Computed values

We ran r²SCAN+rVV10 on the removal of one surface atom as GaBr3(g) on initially bare GaAs(110), after adsorbing 11.8 Br per nm² (1.35 nm² cell) (remark: not checked against measurements; a rebuilt layer, which a real surface needn't reach; an upper bound) and found that its ΔE<sub>removal</sub> at the most favorable site found, with any ligands drawn from the surface is 1.01 eV.

We ran DD-PBE0 on HSE06 geometries on Cr replacing Hf in ordered Hf<sub>0.5</sub>Zr<sub>0.5</sub>O<sub>2</sub> (Pc) (polar orthorhombic phase, Hf and Zr in alternate (001) planes, charge +1, spin 1/2, about C1 symmetry, nucleus: Zr with 7 O at 2.03 to 2.30 Å, 3.33 Å from the atom with the most spin) (remark: hardly checked against measurements for such a metal; may be spin-contaminated; the isotropic part lacks core polarization) and found that its b(⁹¹Zr) (axial hf coupling, A∥ = a + 2b) is -1.36 MHz.

When a-In-Al-O (In:Al = 2:1) containing an H_i defect (average over sites) is calculated with HISS (remark: a learned potential made the glass; not checked against measurements), the lowest single-step proton hopping barrier between O atoms, charge state +1 is 0.72 eV.

We ran DFT (r2SCAN) on an In atom (bonded to 6 O; 2.44 Å from the defect) at interstitial H (charge -1; as a hydroxyl; nearest metals In at 2.4 Å, In at 2.6 Å, In at 2.8 Å, In at 2.8 Å and In at 3.5 Å) in a-InGaO (In:Ga = 3:1) (remark: not checked against measurements; a learned potential made the glass; it may ionize in a larger cell; metals trap two of the electrons, and in HSE06 such forms are almost never as stable as charge +1; includes a lasting rearrangement of the glass; without the cell's charged background, about 0.2 eV higher per unit of positive charge; with the core hole its sign may differ) and found that its In 1s binding energy shift in the initial-state approximation, relative to the In mean in the pristine film is -0.18 eV and its ΔE<sub>B</sub>(In 1s, initial state) with respect to the same site in the defect-free cell is -0.37 eV.